Computed values

surface reaction cyclo[CH2CH2CH2CH2CH2CH2]* → cyclo[CH2CH2CH2CH2CH2CH]* + H* on a CsCl-type RuSi(110) surface terminated by both Ru and Si
functional: harmonic transition-state theory on r2SCAN+rVV10//rev-vdW-DF2
remark: the same calculation in rev-vdW-DF2 missed its lab check on barriers
log₁₀ of the forward rate constant kf (s⁻¹) at 200 °C: 1.7
log₁₀ of the forward rate constant kf (s⁻¹) at 300 °C: 3.6
log₁₀ of the forward rate constant kf (s⁻¹) at 400 °C: 4.9
log10 of the reverse rate constant in s⁻¹ at 300 °C, per site at unit coverages: 8.2
log10 of the probability of reaction per surface impingement from the gas at 300 °C: -6.4

wurtzite GaN doped with 16.7% In on the cation sites, (0001) film at +2% biaxial strain, one quasi-random Ga40In8N48 cell
functional: DFT-PBEsol
remark: not checked against measurements
open-circuit LA velocity along c, vL^D: 7.19 km/s

a-InGaZnO (In:Ga:Zn = 2:3:1), O atom (bonded to 1 In, 1 Ga and 2 Zn; 3.52 Å from the defect) at interstitial H (charge +1; as a hydroxyl; nearest metals Ga at 2.4 Å, Ga at 2.5 Å, Ga at 2.8 Å, Ga at 2.8 Å and In at 3.2 Å)
functional: DFT-r2SCAN
remark: not checked against measurements; a learned potential made the glass; without the cell's charged background, about 0.2 eV higher per unit of positive charge; with the core hole its sign may differ
O 1s XPS binding energy shift (initial-state approximation) referenced to the mean of all O sites in the defect-free film: 0.64 eV
initial-state chemical shift of the O 1s XPS binding energy from the same atom's defect-free value: 0.44 eV

substrate-free MoS2 monolayer with sulfur vacancies on 1/16 of its top-face S sites and adsorbed CH4, coverage 0.72 per nm², intact
functional: RPBE-D3//r2SCAN+rVV10
remark: not checked against measurements
Ead (negative values indicate attraction to the surface): -0.20 eV